Calculated properties

Q: What does r2SCAN give for rhombohedral Ag4GaTa3O12(4-3-11) surface [R-3]?
A: The surface energy is 1.00 J/m².

Task: estimate the r2SCAN result for trigonal Na2RhF6(20-21) surface [P-31m] (remark: perhaps lowered by a distortion).
Answer: surface energy 0.31 J/m²

Q: What does r2SCAN give for rhombohedral ScNi3Cu2(10-17) surface [R3m] (nonmagnetic calculation)?
A: The surface energy is 2.12 J/m².

Q: What does r2SCAN give for tetragonal sodium monogermanide(310) surface [I41/a]?
A: The surface energy is 0.40 J/m².

Q: What does r2SCAN give for the (101) surface of CdAl3PbAs5 [P1] (remark: may be polar)?
A: The surface energy is 0.78 J/m².

Q: What does r2SCAN give for orthorhombic OsSeS(110) surface [Pmn21]?
A: The surface energy is 1.12 J/m².

Q: What does r2SCAN give for rhombohedral ScZr3Fe2Al6(11-23) surface [R3m]?
A: The surface energy is 1.91 J/m².

Task: estimate the r2SCAN result for the (11-20) surface of Hf7N [P63/mmc].
Answer: surface energy 2.08 J/m²